Simulation summary

AlSiS in R$\bar{3}$m, #166, -0.75% isotropic strain within the (0001) plane | HSE06+D3(BJ) | calculated band gap: 1.36 eV
ZrNbMo in Imma | HSEsol | calculated band gap: 0.00 eV
Ge3Si11 in I-4m2 | HSE06 | calculated band gap: 1.04 eV
diplatinum silicide (Pt$_2$Si) in I4/mmm, #139, [110]–[001] shear strain: +1.8% | HSE06 | calculated band gap: 0.00 eV
Ga$_2$Al$_3$As$_3$Sb$_2$ in Imm2, #44, +3% isotropic strain within the (001) plane | DSH | calculated band gap: 1.27 eV
Ni2In3 in P-3m1, -1% biaxial strain in the (11-20) plane | BLYP | calculated band gap: 0.00 eV
K$_2$SrOsO$_6$ in Fm$\bar{3}$m, #225 | DD-r2SCANH | calculated band gap: 2.96 eV
SrZrSi2O7 in C2 | r2SCAN | calculated band gap: 5.26 eV
Sc$_2$GeS$_4$ in C2/m, #12 | HSE06 | calculated band gap: 1.03 eV
Cd2Sn2As2BiSb in C2 | HISS | calculated band gap: 0.21 eV
rock salt barium telluride, -0.75% isotropic strain within the (001) plane | HSE06 | calculated band gap: 2.32 eV
GaAlWO6 in P-31c, on the lattice of InAlWO6 | HSE06 | calculated band gap: 3.52 eV